{"formula": "Gd2TiO5", "sg": "Pnma", "xc": "r2SCAN, with HSE06's ε∞", "max. Gamma-point phonon frequency (incl. LO/TO splitting) [cm⁻¹]": 881}
{"formula": "YRuO4", "sg": "P21/c", "xc": "r2SCAN, with HSE06's ε∞", "max. Gamma-point phonon frequency (incl. LO/TO splitting) [cm⁻¹]": 779, "static birefringence": 0.36}
{"formula": "BaRuO4", "sg": "P21/c", "xc": "r2SCAN, with HSE06's ε∞", "max. Gamma-point phonon frequency (incl. LO/TO splitting) [cm⁻¹]": 867, "static birefringence": 1.31}
{"formula": "RbGdTi2O6", "sg": "Cmc21", "xc": "r2SCAN, with HSE06's ε∞", "max. Gamma-point phonon frequency (incl. LO/TO splitting) [cm⁻¹]": 845}
{"formula": "VW2Se2S2", "sg": "P-1", "xc": "r2SCAN+rVV10, with HSE06's ε∞", "max. Gamma-point phonon frequency (incl. LO/TO splitting) [cm⁻¹]": 347, "maximum principal refractive index n_max": 4.17}
{"formula": "spinel ZnFe2O4", "sg": "Fd-3m", "xc": "r2SCAN+U, with HSE06's ε∞", "max. Gamma-point phonon frequency (incl. LO/TO splitting) [cm⁻¹]": 662}
{"formula": "Ca4CrIrV2O12", "sg": "P-1", "xc": "r2SCAN+U, with HSE06's ε∞", "max. Gamma-point phonon frequency (incl. LO/TO splitting) [cm⁻¹]": 768, "maximum principal refractive index n_max": 2.89}
{"formula": "NpWO6", "sg": "P4", "xc": "r2SCAN+U, with HSE06's ε∞", "max. Gamma-point phonon frequency (incl. LO/TO splitting) [cm⁻¹]": 957, "maximum principal refractive index n_max": 2.36}
{"formula": "Cu(BF4)F", "sg": "C2/m", "xc": "r2SCAN+U+rVV10, with HSE06's ε∞", "max. Gamma-point phonon frequency (incl. LO/TO splitting) [cm⁻¹]": 1320, "total hyperbolic bandwidth [cm⁻¹]": 382}
{"formula": "NiTa2O6", "sg": "Pbcn", "xc": "r2SCAN+U, with HSE06's ε∞", "max. Gamma-point phonon frequency (incl. LO/TO splitting) [cm⁻¹]": 877, "maximum principal refractive index n_max": 2.22}
{"formula": "CuNb2O6", "sg": "P21/c", "xc": "r2SCAN+U, with HSE06's ε∞", "max. Gamma-point phonon frequency (incl. LO/TO splitting) [cm⁻¹]": 891, "static birefringence": 1.21}
{"formula": "Gd2W3O12", "sg": "Pbcn", "xc": "r2SCAN, with HSE06's ε∞", "max. Gamma-point phonon frequency (incl. LO/TO splitting) [cm⁻¹]": 1013}
{"formula": "perovskite GdScO3", "xc": "r2SCAN, with HSE06's ε∞", "max. Gamma-point phonon frequency (incl. LO/TO splitting) [cm⁻¹]": 697}
{"formula": "Na2MgMnF6", "sg": "P21/c", "xc": "r2SCAN+U, with HSE06's ε∞", "max. Gamma-point phonon frequency (incl. LO/TO splitting) [cm⁻¹]": 558, "Pekar factor 1/ε∞ − 1/ε_0": 0.395}
{"formula": "Be19CrO20", "sg": "P-4m2", "xc": "r2SCAN+U, with PBEsol+U's ε∞", "max. Gamma-point phonon frequency (incl. LO/TO splitting) [cm⁻¹]": 1099, "negative-permittivity bandwidth in the 770–1250 cm⁻¹ range [cm⁻¹]": 249}
{"formula": "Mn6Ti5Ge7O30", "sg": "P-1", "xc": "r2SCAN+U, with HSE06's ε∞", "max. Gamma-point phonon frequency (incl. LO/TO splitting) [cm⁻¹]": 863, "static birefringence": 3.29}